Task: estimate the DFT-r2SCAN result for V3SnC2 in P63/mmc.
Answer: density 6.916 g/cm³, mean distance to the nearest neighbour 2.169 Å, lattice constant a 3.020 Å, lattice constant c 17.96 Å and mean distance from the Sn site to its 12 nearest neighbours 2.947 Å

Q: What does DFT-PBEsol give for BeMg₄S₅ in I4̄m2?
A: The lowest optical phonon at the zone centre (negative if imaginary) is 70.81 cm⁻¹, the mean electronic relative permittivity is 4.393, the long-wavelength refractive index (mean over directions) is 2.096 and the birefringence (extraordinary less ordinary index) is -0.016.

Q: What does DFT-PBEsol give for Ir₂RhZn in Pmm2 (remark: without LO-TO splitting)?
A: The highest zone-center phonon is 220 cm-1.

Q: What does PET-OMAD-S (machine-learned potential) give for Pd₂Au₂Al in I4/mmm (remark: without LO-TO splitting)?
A: The highest zone-center phonon is 314 cm-1.

Task: estimate the r²SCAN+D4 result for α-MgCl₂ in R3̄m (+3.6% shear strain between [1-100] and [11-20]).
Answer: energy relative to the unstrained cell 2.606 meV/atom and shear stress 1.040 GPa

Task: estimate the DFT-HSE06 result for Ti₂WC₂Si in P3m1.
Answer: calculated band gap 0.00 eV

Task: estimate the DFT-PBEsol result for YSc₃S₈ in P1.
Answer: lowest optical phonon at the zone centre (negative if imaginary) 83.12 cm⁻¹, mean electronic relative permittivity 8.891 and long-wavelength refractive index (mean over directions) 2.982

Q: What does DFT (LDA) give for KNaTeBr₄Cl₂ in C2 (remark: doubtful: it includes the strain energy of another functional's geometry)?
A: The energy of mixing from KNaTeBr6 and KNaTeCl6 in the P312 structure is -1.031 meV/atom.